Computed values

Formula, Case, Functional, Remark, O 1s BE shift (initial state only) vs. mean O BE of the defect-free film [eV], Initial-state ΔBE(O 1s) vs. the same atom without the defect [eV]
amorphous InGaZnO₄, "O atom (bonded to 2 In and 1 Ga; 2.18 Å from the defect) at interstitial H (charge -1; as a hydroxyl; nearest metals In at 2.5 Å, Ga at 2.6 Å, Ga at 2.7 Å, In at 2.8 Å and Ga at 2.9 Å)", r2SCAN, "not checked against measurements; a learned potential made the glass; metals trap two of the electrons, and in HSE06 such forms are almost never as stable as charge +1; without the cell's charged background, about 0.2 eV higher per unit of positive charge; with the core hole its sign may differ", -0.19, 0.18
amorphous In₂O₃, "O atom (bonded to 3 In; 3.10 Å from the defect) at an O vacancy (charge 0; the missing O was bonded to 4 In; nearest metals In at 2.0 Å, In at 2.0 Å, In at 2.4 Å, In at 2.7 Å and In at 4.0 Å)", r2SCAN, not checked against measurements; a learned potential made the glass; it may ionize in a larger cell; with the core hole its sign may differ, -0.33, 0.24
amorphous In-Ga-Zn-O (In:Ga:Zn = 2:1:2), "O atom (bonded to 3 In; to 4 In without the defect; 2.85 Å from the defect) at an O vacancy (charge +2; the missing O was bonded to 2 In and 2 Zn; nearest metals Zn at 1.8 Å, In at 2.3 Å, Zn at 2.9 Å, In at 2.9 Å and Zn at 3.2 Å)", r2SCAN, "not checked against measurements; a learned potential made the glass; without the cell's charged background, about 0.2 eV higher per unit of positive charge; with the core hole its sign may differ", -0.14, 0.15
amorphous In-Ga-Zn-O (In:Ga:Zn = 2:2:1), "O atom (bonded to 3 In and 1 Ga; 3.55 Å from the defect) at interstitial H (charge +1; as a hydroxyl; nearest metals Ga at 2.3 Å, Ga at 2.3 Å, Zn at 2.4 Å, Zn at 2.5 Å and In at 2.6 Å)", r2SCAN, "not checked against measurements; a learned potential made the glass; includes a lasting rearrangement of the glass; without the cell's charged background, about 0.2 eV higher per unit of positive charge; with the core hole its sign may differ", 0.67, -0.11
amorphous Ga2O3, "O atom (bonded to 4 Ga; 2.77 Å from the defect) at interstitial H (charge -1; as H on metal; nearest metals Ga at 1.6 Å, Ga at 2.8 Å, Ga at 2.9 Å, Ga at 3.0 Å and Ga at 3.2 Å)", r2SCAN, "not checked against measurements; a learned potential made the glass; usually not the lowest form at this charge; without the cell's charged background, about 0.2 eV higher per unit of positive charge; with the core hole its sign may differ", 0.56, -0.05
amorphous In-Ga-Zn-O (In:Ga:Zn = 3:1:2), "O atom (bonded to 1 In, 1 Ga and 1 Zn; 2.99 Å from the defect) at interstitial H (charge -1; as H on metal; nearest metals Ga at 1.6 Å, In at 2.2 Å, Zn at 3.2 Å, Zn at 3.3 Å and Zn at 3.3 Å)", r2SCAN, "not checked against measurements; a learned potential made the glass; usually not the lowest form at this charge; without the cell's charged background, about 0.2 eV higher per unit of positive charge; with the core hole its sign may differ", -0.48, -0.13
amorphous In-Ga-Zn-O (In:Ga:Zn = 1:2:1), "O atom (bonded to 2 In and 2 Ga; to 1 In and 2 Ga without the defect; 2.58 Å from the defect) at interstitial H (charge -1; as H on metal; nearest metals Ga at 1.6 Å, Ga at 2.4 Å, Ga at 2.7 Å, Ga at 2.8 Å and Zn at 3.4 Å)", r2SCAN, "not checked against measurements; a learned potential made the glass; usually not the lowest form at this charge; without the cell's charged background, about 0.2 eV higher per unit of positive charge; with the core hole its sign may differ", 0.02, -0.41
"indium gallium oxide (amorphous, 3 In per 1 Ga)", "O atom (bonded to 2 In and 1 Ga; to 3 In and 1 Ga without the defect; 1.79 Å from the defect) at an O vacancy (charge +2; the missing O was bonded to 3 In; nearest metals In at 2.3 Å, In at 2.5 Å, In at 2.6 Å, In at 2.6 Å and Ga at 3.5 Å)", r2SCAN, "not checked against measurements; a learned potential made the glass; without the cell's charged background, about 0.2 eV higher per unit of positive charge; with the core hole its sign may differ", 0.09, -0.07